| crystal | system | functional | remark | result |
|---|---|---|---|---|
| otherwise H-terminated Si(001)-(2×1) with rebonded SB steps | reaction Si2Cl6(g) → Si2Cl5* + Cl* (dissociative adsorption) at two neighbouring rebonded atoms at a step's foot (bare Si and bare Si), 4.73 nm² supercell | r2SCAN+rVV10 | the saddle covers only part of the step | R(Si-Si) in the transition-state geometry, new bond 2.95 angstrom; transition-state interatomic distance of the Cl–Si bond made in the reaction 3.87 angstrom; transition-state interatomic distance of the Si–Cl bond broken in the reaction 2.08 angstrom; lower bound on the magnitude of the imaginary frequency at the transition state 36 cm^-1 |
| clean Si(001)-2×1, with one Sb atom in the nearest like top site that isn't bonded to the site | reaction SiH3CH3(g) → SiH2CH3* + H* (dissociative adsorption) at the two atoms of one dimer (bare Si and bare Si), 2.36 nm² cell | r2SCAN+rVV10 | - | R(Si-Si) in the transition-state geometry, new bond 2.83 angstrom; transition-state interatomic distance of the H–Si bond made in the reaction 1.59 angstrom; transition-state interatomic distance of the Si–H bond broken in the reaction 1.74 angstrom; lower bound on the magnitude of the imaginary frequency at the transition state 137 cm^-1 |
| otherwise H-covered Si(001)-2×1 | reaction Si2H6(g) → SiH3* + SiH3* (dissociative adsorption; SiH3 goes to the Si atom and SiH3 to the C atom) at the two atoms of one dimer (bare Si and bare C), 2.36 nm² cell | r2SCAN+rVV10 | - | R(Si-Si) in the transition-state geometry, new bond 2.89 angstrom; transition-state interatomic distance of the Si–C bond made in the reaction 2.14 angstrom; TS bond length of the Si–Si bond that is cleaved 2.41 angstrom; lower bound on the magnitude of the imaginary frequency at the transition state 237 cm^-1 |
| clean Si(001)-2×1 having a lone phosphorus atom in the subsurface position just under the site | reaction Si2H6(g) → Si2H5* + H* (dissociative adsorption) at the two atoms of one dimer (bare Si and bare Si), 2.36 nm² supercell | r2SCAN+rVV10 | - | R(Si-Si) in the transition-state geometry, new bond 2.92 angstrom; transition-state interatomic distance of the H–Si bond made in the reaction 1.60 angstrom; transition-state interatomic distance of the Si–H bond broken in the reaction 1.75 angstrom; lower bound on the magnitude of the imaginary frequency at the transition state 180 cm^-1 |
| H-terminated Si0.75Ge0.25(001)-(2×1), pseudomorphically strained to Si (−1.0%) | reaction SiH4(g) + H* → SiH3* + H2(g) (exchange with a surface group; the molecule's Si atom gives one of its own H atoms to the leaving group, and takes the surface's) at a surface Si atom, 2.36 nm² supercell | r2SCAN+rVV10 | one random arrangement of the alloy | R(Si-Si) in the transition-state geometry, new bond 3.61 angstrom; transition-state interatomic distance of the Si–H bond made in the reaction 2.62 angstrom; R(H-H) in the transition-state geometry, new bond 1.14 angstrom; length of the shortest of 3 scissile Si–H bonds in the TS geometry 1.49 angstrom; length of the longest of 3 scissile Si–H bonds in the TS geometry 1.65 angstrom; lower bound on the magnitude of the imaginary frequency at the transition state 1072 cm^-1 |
| clean Si(001)-2×1 having a lone germanium atom in the subsurface position just under the site | reaction SiH2Cl2(g) → SiHCl2* + H* (dissociative adsorption) at the two atoms of one dimer (bare Si and bare Si), 2.36 nm² supercell | r2SCAN+rVV10 | - | R(Si-Si) in the transition-state geometry, new bond 2.86 angstrom; transition-state interatomic distance of the H–Si bond made in the reaction 1.66 angstrom; transition-state interatomic distance of the Si–H bond broken in the reaction 1.62 angstrom; lower bound on the magnitude of the imaginary frequency at the transition state 83 cm^-1 |
| (2×1) structure of the clean Si0.25Ge0.75(001) surface | reaction SiH4(g) → SiH3* + H* (dissociative adsorption) at the two atoms of one dimer (bare Si and bare Si), 2.51 nm² supercell | r2SCAN+rVV10 | one random arrangement of the alloy | R(Si-Si) in the transition-state geometry, new bond 2.79 angstrom; transition-state interatomic distance of the H–Si bond made in the reaction 1.61 angstrom; transition-state interatomic distance of the Si–H bond broken in the reaction 1.70 angstrom; lower bound on the magnitude of the imaginary frequency at the transition state 167 cm^-1 |